First-principles data

formula & symmetry & system & functional & remark & result \\
\hline
infinite-layer CaCuO$_{2}$ & - & - & DFT (PBE) & - & density of electronic states g(E) within roughly 0.2 eV on either side of the Fermi level 0.181 states/eV per atom; average band velocity magnitude at E$_{F}$ 6.585 10⁵ m/s \\
rhombohedral I2 La1 P2 Ta1 & R-3m, no. 166 & - & rev-vdW-DF2 & doubtful & density of electronic states g(E) within roughly 0.2 eV on either side of the Fermi level 0.333 states/eV per atom \\
trigonal Mo1 Re1 S3 Te1 & P3m1, no. 156 & - & PBE+D3(BJ) & - & density of electronic states g(E) within roughly 0.2 eV on either side of the Fermi level 0.484 states/eV per atom; spin polarisation of the electronic states near the Fermi level 5.72 %; largest atomic spin magnetic moment 0.225 μB \\
rhombohedral Hg1 Sb1 Se2 & R-3m, no. 166 & - & DFT (PBEsol) & - & density of electronic states g(E) within roughly 0.2 eV on either side of the Fermi level 0.514 states/eV per atom; average band velocity magnitude at E$_{F}$ 6.714 10⁵ m/s \\
cubic Ga1 In2 Tb1 & Fm-3m, no. 225 & - & DFT (PBEsol) & doubtful & density of electronic states g(E) within roughly 0.2 eV on either side of the Fermi level 2.018 states/eV per atom; average band velocity magnitude at E$_{F}$ 2.225 10⁵ m/s; spin polarisation of the electronic states near the Fermi level -72.28 % \\
CdSe & Fm-3m & - & DFT (PBE) & doubtful & density of electronic states g(E) within roughly 0.2 eV on either side of the Fermi level 0.172 states/eV per atom \\
C15 TaCo$_{2}$ & Fd-3m, no. 227 & - & DFT (PBE) & - & density of electronic states g(E) within roughly 0.2 eV on either side of the Fermi level 1.417 states/eV per atom; spin polarisation of the electronic states near the Fermi level -23.95 %; largest atomic spin magnetic moment 0.373 μB \\
orthorhombic Fe1 Mn1 Ni3 Pt3 & Pmm2, no. 25 & - & LAK & - & density of electronic states g(E) within roughly 0.2 eV on either side of the Fermi level 0.352 states/eV per atom; spin polarisation of the electronic states near the Fermi level -19.43 %; largest atomic spin magnetic moment 3.870 μB \\
hexagonal Hf1 Mo1 S4 & P-6m2, no. 187 & -1.5% equibiaxial strain in (0001), other strain components zero & LDA+SOC & doubtful & density of electronic states g(E) within roughly 0.2 eV on either side of the Fermi level 0.129 states/eV per atom \\
TiTa & Cmmm & +3% biaxial strain in the (001) plane, other dimensions held & rSCAN & - & density of electronic states g(E) within roughly 0.2 eV on either side of the Fermi level 1.840 states/eV per atom; average band velocity magnitude at E$_{F}$ 3.376 10⁵ m/s; energy difference ΔE with respect to the unstrained lattice 33.03 meV atom⁻¹; avg. in-plane stress (+ = tension) 9.414 GPa \\
rhombohedral C1 Hf1 N1 Zr1 & R3m, no. 160 & - & DFT (PBE) & - & density of electronic states g(E) within roughly 0.2 eV on either side of the Fermi level 0.235 states/eV per atom; average band velocity magnitude at E$_{F}$ 8.610 10⁵ m/s \\
hexagonal Al1 Be3 Bi2 P1 & P-6m2, no. 187 & at 8 GPa & DFT (PBE) & - & density of electronic states g(E) within roughly 0.2 eV on either side of the Fermi level 0.224 states/eV per atom \\
monoclinic Hf1 Mo1 S5 & Pm, no. 6 & - & DFT (PBEsol) & - & density of electronic states g(E) within roughly 0.2 eV on either side of the Fermi level 0.415 states/eV per atom \\
cubic Ru3 Ta1 & Pm-3m, no. 221 & +1.5% [110] uniaxial strain & LDA (VWN) & - & density of electronic states g(E) within roughly 0.2 eV on either side of the Fermi level 1.143 states/eV per atom; average band velocity magnitude at E$_{F}$ 4.706 10⁵ m/s \\
orthorhombic ordered Hf$_{0.5}$Zr$_{0.5}$TaSi$_{2}$ & Pmm2, no. 25 & (001)-plane biaxial strain: +2% & rev-vdW-DF2 & - & density of electronic states g(E) within roughly 0.2 eV on either side of the Fermi level 0.456 states/eV per atom \\
orthorhombic Si5 Ta3 & Pmmm, no. 47 & - & DFT (PBE) & - & density of electronic states g(E) within roughly 0.2 eV on either side of the Fermi level 0.372 states/eV per atom \\
hexagonal ordered CoPtSi$_{0.5}$Ge$_{0.5}$ & P-6m2, no. 187 & - & DFT (PBE) & - & density of electronic states g(E) within roughly 0.2 eV on either side of the Fermi level 0.659 states/eV per atom; spin polarisation of the electronic states near the Fermi level -20.45 %; largest atomic spin magnetic moment 0.995 μB \\
SrSiP2 & P3m1 & - & r2SCAN+rVV10 & doubtful & density of electronic states g(E) within roughly 0.2 eV on either side of the Fermi level 0.110 states/eV per atom \\
tetragonal Co1 Fe2 Ni1 & P4/mmm, no. 123 & - & DFT (PBEsol) & doubtful & density of electronic states g(E) within roughly 0.2 eV on either side of the Fermi level 1.085 states/eV per atom; spin polarisation of the electronic states near the Fermi level -38.75 % \\
orthorhombic In1 S4 Sb1 & Cmmm, no. 65 & at 2 GPa & DFT (PBEsol) & doubtful & density of electronic states g(E) within roughly 0.2 eV on either side of the Fermi level 0.199 states/eV per atom \\
Al & - & (001)-plane biaxial strain: +1% & r2SCAN meta-GGA & - & density of electronic states g(E) within roughly 0.2 eV on either side of the Fermi level 0.354 states/eV per atom; average band velocity magnitude at E$_{F}$ 15.40 10⁵ m/s; avg. in-plane stress (+ = tension) 2.084 GPa \\
TiHfCN & P4/mmm & - & r2SCAN meta-GGA & - & density of electronic states g(E) within roughly 0.2 eV on either side of the Fermi level 0.295 states/eV per atom; average band velocity magnitude at E$_{F}$ 6.772 10⁵ m/s \\
cubic Cu2 In1 La1 & Fm-3m, no. 225 & - & r2SCAN meta-GGA & - & density of electronic states g(E) within roughly 0.2 eV on either side of the Fermi level 0.366 states/eV per atom; average band velocity magnitude at E$_{F}$ 5.865 10⁵ m/s \\
trigonal Mo1 N2 Nb1 & P-3m1, no. 164 & at 15 GPa & WC & - & density of electronic states g(E) within roughly 0.2 eV on either side of the Fermi level 0.373 states/eV per atom; average band velocity magnitude at E$_{F}$ 6.379 10⁵ m/s \\